trigonal Ba3Si6O9N4 (P3)
functional: r²SCAN
remark: signs depend on the cell's orientation
Pockels coefficient r51: 0.33 pm/V
Pockels coefficient r13: -0.28 pm/V
Pockels coefficient r22: 0.19 pm/V
Pockels coefficient r11: 0.13 pm/V
Pockels coefficient r41: 0.06 pm/V
Pockels coefficient r33: 0.00 pm/V

tetragonal Ba4SnTe5 (I4)
functional: r²SCAN and r²SCAN+rVV10
remark: signs depend on the cell's orientation
Pockels coefficient r33: -8.40 pm/V
Pockels coefficient r51: -5.26 pm/V
Pockels coefficient r13: -1.33 pm/V
Pockels coefficient r41: 0.55 pm/V

defect chalcopyrite zinc gallium sulfide (I-4)
functional: r²SCAN
remark: signs depend on the cell's orientation
Pockels coefficient r41: -2.50 pm/V
Pockels coefficient r63: -2.44 pm/V
Pockels coefficient r51: 0.13 pm/V
Pockels coefficient r13: 0.12 pm/V

SrCaB5O9Cl·H2O (P1)
functional: r²SCAN
remark: signs depend on the cell's orientation
Pockels coefficient r41: -0.99 pm/V
Pockels coefficient r31: -0.95 pm/V
Pockels coefficient r23: 0.84 pm/V
Pockels coefficient r21: -0.62 pm/V
Pockels coefficient r33: -0.35 pm/V
Pockels coefficient r53: -0.32 pm/V